Simulation summary

formula, space group, case, theory, result
Lu7Ir2Te2, "Imm2, orthorhombic", -, r²SCAN, shear modulus 35 GPa; Young's modulus 90 GPa
cubic double perovskite Sr2AlTaO6, -, -, r²SCAN, density 6.74 g/cm³; energy above competing phases -55 meV/atom; cohesive energy 6.59 eV/atom
HfZrO2S2, "R-3m, rhombohedral", -, r2SCAN+rVV10, net magnetic moment 0.00 μB/atom
ordered In0.75Al0.25Sb, "I-42m, tetragonal", -, r²SCAN, density 5.31 g/cm³; energy above competing phases 3 meV/atom
PNH3Cl3, "Pmn21, orthorhombic", -, r2SCAN+D4, density 2.00 g/cm³; energy above competing phases 100 meV/atom
Lu5Si3B, "P63/mcm, hexagonal", -, r²SCAN, density 8.85 g/cm³; energy above competing phases 157 meV/atom; cohesive energy 5.27 eV/atom; states at Fermi level 0.67 per eV per atom
Fe4IrAl8, "I4/mmm, tetragonal", "u: 6.6, double counting: fixed, kelvin: 600", "PBEsol+DMFT at 600 K with U = 6.6 eV and a fixed double counting, paramagnetic", "paramagnet's gap by DMFT 0.0 eV; mass enhancement by DMFT 1.3; electronic heat capacity coefficient γ by DMFT, per formula unit 8.5 mJ/(mol K²); paramagnet's largest lasting local moment along one axis by DMFT 0.2 μB; largest instantaneous local moment along one axis by DMFT 1.61 μB"
LiCuO, "P4/mmm, tetragonal", -, r2SCAN+rVV10, shear modulus 58 GPa; Young's modulus 144 GPa
AgSnF8, "C2/c, monoclinic", -, r²SCAN, calculated least direct gap 0.98 eV
Mn7Ge3, "I4/mmm, tetragonal", -, r²SCAN, largest atomic moment 3.75 μB; magnetisation 0.00 T; size of the spin polarisation at Fermi level 0.0 %; lead of parallel spins over the best other order -114 meV per magnetic atom
YCr4Al8, I4/mmm, -, r²SCAN, volume 16.2 Å³/atom
Mn3FeIr6, "I4/mmm, tetragonal", -, r²SCAN, volume 13.7 Å³/atom
Gd2AuO3F, "P3m1, trigonal", -, r²SCAN, net magnetic moment 0.00 μB/atom
KMnNO4, R-3, -, r2SCAN+U, formation energy -1.03 eV/atom
ZrTi2S6, "P-31m, trigonal", -, r2SCAN+rVV10, volume 20.5 Å³/atom
Mn3Ni4Al, Im-3m, "double counting: fixed, kelvin: 600", PBEsol+DMFT at 600 K with a fixed double counting, "magnetic ions' share of the states at the poorer edge of the gap by DMFT, taken as 0 if there is no gap or a wide band sets it 0.0 %"